## orthorhombic ordered Mg0.25Cd0.75S0.75Se0.25 (Pmmm, orthorhombic)
LDA results
electronic density of states near the Fermi level (within about 0.2 eV): 0.125 states/eV per atom

## monoclinic ZrTa3Pt2Ge4 (Cm, monoclinic), ε = +1% along [001], all other strain components zero
HSE12+SOC results
electronic density of states near the Fermi level (within about 0.2 eV): 0.265 states/eV per atom

## orthorhombic NbPd2 (Immm, orthorhombic), +1.2% (001) biaxial strain
r2SCAN results
electronic density of states near the Fermi level (within about 0.2 eV): 0.603 states/eV per atom
Fermi velocity averaged over the Fermi surface: 5.533 10⁵ m/s
strain energy per atom: 5.169 meV per atom
mean in-plane stress σ∥ (positive = tensile): 4.301 GPa

## trigonal ZrVS2Se2 (P-3m1, trigonal), +2% (0001) biaxial strain
rev-vdW-DF2 results
remark: doubtful: the average over energy may be far from the value at the Fermi level itself, and can even change the other way
electronic density of states near the Fermi level (within about 0.2 eV): 0.367 states/eV per atom